DFT results

According to rVV10, C$_{6}$H$_{8}$Br$_{2}$N$_{2}$Ni [P2/c] (at the lattice parameters of C$_{6}$H$_{8}$Cl$_{2}$N$_{2}$Ni) has a CBM effective mass of 1.66 m_0.
According to PET-OMat-S (machine-learned potential), copper mercury aluminum selenide (CuHg$_{2}$AlSe$_{4}$) [I$\bar{4}$2m] has a V/N of 26.2 Å^3/atom.
According to DFT (PBEsol), GeSi$_{8}$C [Cm] has a V/N of 17.9 Å^3/atom.
Experiment gives RuO4 (C2/c) a density of 3.29 g/cm³ (monoclinic, relative density). At the r2SCAN+D3(BJ) level, ruthenium tetroxide [C2/c] shows a lattice parameter a of 9.143 Å, a unit-cell edge length b of 4.307 Å, a unit-cell parameter c of 8.270 Å, a crystallographic density D$_{x}$ of 3.767 g/cm^3, an average nearest-neighbor distance of 1.688 Å and a conventional-cell β of 116.7 deg.
At the DFT (PBEsol) level, UNiSn2 [P4/nmm] (remark: not the ground state) shows a polycrystalline transverse sound velocity of 2.007 km/s and a Θ$_{D}$ (elastic) of 243.9 K.
According to rVV10, C6Cl4O2 [P21/c] (+0.75% biaxial strain in the (001) plane) has a strain energy per atom of 0.095 meV/atom and a direction-averaged in-plane stress σ$_{ip}$ (positive for tension) of 0.124 GPa.
At the DFT (PBEsol) level, TiSSe [I2$_{1}$2$_{1}$2$_{1}$] (+2% uniaxial strain parallel to [010]) shows a low-frequency dielectric constant of 12.2.
According to DFT-LDA, Ti$_{2}$SSe$_{3}$ [Pmm2] (remark: doubtful: it includes the strain energy of another functional's geometry) has an E$_{form}$ of -1.04 eV atom⁻¹.
According to DFT (PBEsol), the Ta-Pd-Pt compound Ta$_{6}$PdPt [Pm$\bar{3}$] (ε = +1.6% along [111], all other strain components zero) has a DOS near E$_{F}$ (about ±0.2 eV) of 1.056 states/eV per atom, a strain energy per atom of 4.268 meV/atom and a uniaxial tensile stress (negative in compression) of 5.091 GPa.
According to r2SCAN meta-GGA, Ti2RuNi2Ga5 [P4/mmm] has a crystallographic density D$_{x}$ of 8.002 g/cm^3, an average nearest-neighbor distance of 2.588 Å, a lattice parameter a of 2.907 Å, a unit-cell parameter c of 16.27 Å and an average Ga-site bond length (first coordination sphere) of 2.738 Å.
According to HSE06 hybrid DFT, Ti$_{2}$Si$_{2}$O$_{7}$ [C2/m] (+1.5% uniaxial strain parallel to [010]) (remark: doubtful: the run may have ended in a false, metastable or unconverged electronic or spin state) has a computed E$_{g}$ of 0.00 eV.
According to r2SCAN meta-GGA, the Pt-Fe-Ga compound Pt$_{4}$Fe$_{4}$Ga [I4/mmm] has a crystallographic density D$_{x}$ of 14.29 g/cm^3, an average nearest-neighbor distance of 2.549 Å, a lattice parameter a of 7.907 Å, a unit-cell parameter c of 3.990 Å and an average of the 12 shortest interatomic distances from the Fe site of 2.683 Å.
When unstrained Ti2InN (P63/mmc) is measured, the density is 6.54 g/cm³ (theoretical density from lattice parameters). When unstrained Ti2InN (hexagonal, P63/mmc) is measured, a = 3.07, c = 13.97 Å. According to r2SCAN meta-GGA, Ti$_{2}$InN MAX phase (-1.6% uniaxial strain parallel to [1$\bar{1}$00]) has a lattice parameter a of 3.038 Å, a unit-cell parameter c of 14.11 Å, a crystallographic density D$_{x}$ of 6.551 g/cm^3, an average nearest-neighbor distance of 2.306 Å, a d$_{min}$(In–first shell) of 2.973 Å and a distance from indium to the furthest atom in its first coordination sphere of 3.081 Å.
At the WC level, the Ta-Ni compound TaNi$_{7}$ [Fm$\bar{3}$m] (+3% uniaxial strain parallel to [110]) shows a DOS near E$_{F}$ (about ±0.2 eV) of 1.249 states/eV per atom, a near-E$_{F}$ spin polarization of -26.02 % and a largest local magnetic moment (spin contribution) of 0.370 Bohr magnetons.
According to PET-OMat-S (machine-learned potential), the Ti-Ru-Co-Cu compound Ti$_{3}$RuCoCu [I4/mmm] (biaxially strained by +0.75% in the (001) plane) has a V/N of 14.3 Å^3/atom.
According to SevenNet-0 (machine-learned potential), tantalum ruthenium oxide (TaRu$_{3}$O$_{8}$) [R$\bar{3}$] has an elastic stiffness c44 of 89.88 GPa, a Voigt-Reuss-Hill Poisson ratio ν$_{VRH}$ of 0.351, an isotropic aggregate V$_{P}$ of 6.578 km/s, a polycrystalline transverse sound velocity of 3.149 km/s and a Θ$_{D}$ (elastic) of 486.1 K.
At the DFT (PBEsol) level, TiGe$_{2}$SiO$_{8}$ [Cmmm] shows a harmonic mean of the directional hole effective masses of 1.536 m_0.
At the DFT (PBEsol) level, Sc$_{2}$AsSb [R$\bar{3}$m] shows a DOS near E$_{F}$ (about ±0.4 eV) of 0.226 states/eV per atom.
According to EAM (force field), the Ag-Cu-Al compound Ag$_{4}$Cu$_{3}$Al [I4/mmm] (+1.2% uniaxial strain parallel to [001]) has a strain energy per atom of 0.364 meV/atom and a uniaxial tensile stress (negative in compression) of 0.650 GPa.
At the PET-OMat-S (machine-learned potential) level, In$_{6}$Al$_{2}$Sb$_{3}$As$_{5}$ [R3m] shows a wavenumber of the lowest-lying optical phonon at the Brillouin zone centre (negative if imaginary) of 20.89 1/cm.
At the DFT (PBEsol) level, Ga4Al3P6As [R3m] (-0.5% biaxial strain in the (10-10) plane) shows a V/N of 20.4 Å^3/atom.
According to HSE06 hybrid DFT, BaVO$_{2}$H [P4/mmm] (at the lattice parameters of SrVO$_{2}$H) has a computed E$_{g}$ of 2.14 eV.
At the HSE06+BSE level, Na$_{2}$BaMnP$_{2}$O$_{8}$ [P$\bar{3}$m1] shows a ground-state direct-exciton binding energy of 0.994 eV and a n$_{BSE}$(589 nm) of 1.665.
At the rVV10 level, Si2SSe3 [C2/m] (C2/m order with 50% unlike pairs) shows a harmonic mean of the directional hole effective masses of 1.385 m_0, a total-energy difference E − E(ordered Cm) of 0.428 meV/atom and a largest normal-mode wavenumber at the simulation cell's Brillouin-zone center of 527.0 1/cm.